Compound	Symmetry	Functional	Effective mass of electrons [m₀]
InGa3P4	R3m	DFT (PBE)	0.09